We ran r²SCAN on an NbOI2-type monolayer of NbOFCl (Cl and F on alternate bridges, with the metals paired across Cl) (in a form with the cell's two metals shifted opposite ways, on its own relaxed lattice) (remark: not checked against measurements) and found that its energy change on going from the polar form to this one is -20.44 meV per 8-atom cell.